DFT results

| Formula | System | Method | Remark | O 1s binding energy shift in the initial-state approximation, relative to the O mean in the pristine film [eV] | O 1s BE shift (initial state only, same atom, defective minus pristine) [eV] |
|---|---|---|---|---|---|
| amorphous In-Ga-Zn-O (In:Ga:Zn = 1:3:2) | O atom (bonded to 2 In and 1 Zn; 2.55 Å from the defect) at an O vacancy (charge +2; the missing O was bonded to 1 In, 1 Ga and 1 Zn; nearest metals In at 2.2 Å, Ga at 2.5 Å, Zn at 2.7 Å, Zn at 3.0 Å and Ga at 3.8 Å) | r2SCAN | not checked against measurements; a learned potential made the glass; includes a lasting rearrangement of the glass; without the cell's charged background, about 0.2 eV higher per unit of positive charge; with the core hole its sign may differ | -0.39 | 0.15 |